beta-GaS (P63/mmc), -0.75% uniaxial strain along [1-100] | PBE+D3(BJ) | energy relative to the unstrained cell 0.462 meV/atom | uniaxial stress, positive in tension -0.782 GPa
Ti$_{4}$Nb$_{3}$Al$_{9}$ (P4/mmm), (001) in-plane biaxial strain of -2% | PBEsol (remark: doubtful) | energy relative to the unstrained cell 9.794 meV/atom
IrIn$_{6}$Si$_{2}$O$_{8}$ (Fm-3m), (001) in-plane biaxial strain of -3.6% | PBEsol | energy relative to the unstrained cell 15.55 meV/atom | mean in-plane stress, positive in tension -4.813 GPa
LaCo$_{3}$B$_{4}$O$_{12}$ (R32), (0001) in-plane biaxial strain of +1% | PBEsol | energy relative to the unstrained cell 2.253 meV/atom | mean in-plane stress, positive in tension 4.169 GPa
SnTe$_{2}$ (Fd-3m), (001) in-plane biaxial strain of +3% | r2SCAN (remark: doubtful: it includes the strain energy of another functional's geometry) | energy relative to the unstrained cell -15.85 meV/atom
RuCo2NiSi8 (R3m), -3% uniaxial strain along [1-100], other dimensions held | MACE-MPA-0 (machine-learned potential) | energy relative to the unstrained cell 9.549 meV/atom | uniaxial stress, positive in tension -7.718 GPa
CeMg (Pm-3m), +2.4% uniaxial strain along [001], other dimensions held | PET-OMat-S (machine-learned potential) | energy relative to the unstrained cell 1.571 meV/atom | uniaxial stress, positive in tension 0.723 GPa
IrSn$_{4}$ (Ccce), (001) in-plane biaxial strain of -1.5% | MACE-MPA-0 (machine-learned potential) | energy relative to the unstrained cell 4.152 meV/atom | mean in-plane stress, positive in tension -1.935 GPa
MoSeTe (P-6m2), -1% biaxial strain in the (0001) plane | PET-OMat-S+D3(BJ) (machine-learned potential) | energy relative to the unstrained cell 2.550 meV/atom | mean in-plane stress, positive in tension -1.924 GPa
PtAgCuAl (Pmmm), (001) in-plane biaxial strain of +2% | PET-MAD-S 1.6 (machine-learned potential) | energy relative to the unstrained cell 7.440 meV/atom | mean in-plane stress, positive in tension 3.928 GPa
ordered W$_{0.25}$Mo$_{0.75}$Se$_{2}$ (P-6m2), uniaxial ε_[1-100] = +1%, ε$_{⊥}$ = 0 | PBE+D3(BJ) | energy relative to the unstrained cell 1.140 meV/atom | uniaxial stress, positive in tension 1.830 GPa
ordered Ba$_{0.5}$Sr$_{0.5}$Pt$_{5}$ (P6/mmm), (0001) in-plane biaxial strain of +1% | PET-MAD-S 1.6 (machine-learned potential) | energy relative to the unstrained cell 2.600 meV/atom | mean in-plane stress, positive in tension 2.158 GPa
delafossite CuRhO$_{2}$, +0.8% axial strain in the [1-100] direction | r2SCAN | energy relative to the unstrained cell 0.344 meV/atom | uniaxial stress, positive in tension 1.333 GPa
ZrMoSi4 (P2), -0.8% biaxial strain in the (010) plane | MACE-MPA-0 (machine-learned potential) | energy relative to the unstrained cell 2.039 meV/atom | mean in-plane stress, positive in tension -2.758 GPa
SiGe7 (P-43m), +1% biaxial strain in the (110) plane | Tersoff (force field) | energy relative to the unstrained cell 2.455 meV/atom | mean in-plane stress, positive in tension 1.736 GPa
Ga3AlP4 (Amm2), +1.5% biaxial strain in the (001) plane, other dimensions held | GFN1-xTB (tight binding) | energy relative to the unstrained cell 4.701 meV/atom | mean in-plane stress, positive in tension 2.195 GPa